## triclinic Ni3Pd3SnSr2 in P1
DFT-PBEsol results
volume: 18.0 Å³/atom

## hexagonal GaMgPd in P-62m
HSEsol results
calculated band gap: 0.00 eV

## monoclinic B3Ca4LuO10 in Cm
DSH results
calculated widest gap near the Fermi level: 8.210 eV
calculated gap between filled and empty levels: 8.210 eV

## trigonal CGe14Sn in P3m1, neutral Ge vacancy (V_Ge) (site 13 of 14), calculated in a cell of 48 atoms
HSE12s results
density of states within about 0.4 eV of the Fermi level: 0.177 states/eV per atom

## orthorhombic Mg5Si3 in Fmmm
HISS results
density of states within about 0.4 eV of the Fermi level: 0.216 states/eV per atom

## tetragonal Ge2Ni2Sr in I4/mmm
PET-OMat-S (machine-learned potential) results
volume: 18.1 Å³/atom

## hexagonal Cu3GaMg2 in P63/mmc
DFT-r2SCAN results
density of states within about 0.4 eV of the Fermi level: 0.264 states/eV per atom

## trigonal Al2O9Sr3Ta in P-3m1, Ba on the Sr site (Ba_Sr) (site 2 of 2), 1 of 9 replaced
DFT-HSE06 results
substitution energy: 0.51 eV

## orthorhombic Ca2O3Sc in Immm, (001) face, 9.9 Å thick film
DFT-HSE06 results
remark: doubtful: it includes the strain energy of another functional's geometry
surface energy: 0.49 J/m2

## Co3ZnC in Pm-3m
PBEsol+DMFT results
largest lasting moment of a d shell in the paramagnet: 0.376 μB
largest instantaneous moment of a d shell: 1.440 μB

## orthorhombic Pt3W in Pmmn, (100) face, 4.5 Å thick film
DFT-r2SCAN results
density of states within about 0.2 eV of the Fermi level: 0.705 states/eV per atom

## orthorhombic CuRb2Se4Ta in Fddd, (010) face, 6.9 Å thick film
DFT-HSE06 results
electron affinity: 2.15 eV

## triclinic NbReS4 in P-1, free-standing 2D crystal, 2L
HSEsol results
ionization energy: 6.14 eV

## InAl2As2Sb in I-4m2, (100) surface, 8.5 Å film
DFT-HSE06 results
electron affinity: 3.87 eV

## Zr2CN in P3m1, neutral Zr vacancy (site 3 of 6), 36-atom cell, from the pure elements
DFT-HSE06 results
remark: doubtful: it includes the strain energy of another functional's geometry
defect formation energy: 6.23 eV

## orthorhombic BV in Pnma, (001) face, 8.5 Å thick film
r²SCAN-L results
density of states within about 0.2 eV of the Fermi level: 0.607 states/eV per atom

## InGaAl2NP3 in Cm
MACE-MPA-0 (machine-learned potential) results
energy of mixing from In2Al2NP3 and Ga2Al2NP3 in the P3m1 structure: -6.738 meV/atom

## monoclinic CaLa2NSn in P2/m, Ti on the Sn site (Ti_Sn), 1 of 6 replaced
PBEsol+DMFT results
largest lasting moment of a d shell in the paramagnet: 2.068 μB
largest instantaneous moment of a d shell: 2.325 μB

## RuNi4Pd in P4/mmm
DFT-PBEsol results
transverse speed of sound in a polycrystal: 3.150 km/s
elastic Debye temperature: 462.9 K

## cubic HfIrSn in F-43m, (110) face, 6.7 Å thick film
PET-OMat-S (machine-learned potential) results
surface energy: 1.35 J/m2

## orthorhombic AuCa2Pt in Amm2, (010) face, 7.8 Å thick film
rev-vdW-DF2 results
density of states within about 0.2 eV of the Fermi level: 0.421 states/eV per atom

## hexagonal CoCuRu2 in P-6m2
PET-OMat-S (machine-learned potential) results
volume: 12.7 Å³/atom

## monoclinic F8MgY2 in C2/m, (001) face, 12.9 Å thick film
DFT-PBEsol results
electron affinity: 1.34 eV

## tetragonal ordered Cd0.25Zn0.75O in I-42m, Ga on the Cd site (Ga_Cd), 1 of 4 replaced
DFT-r2SCAN results
substitution energy: -1.33 eV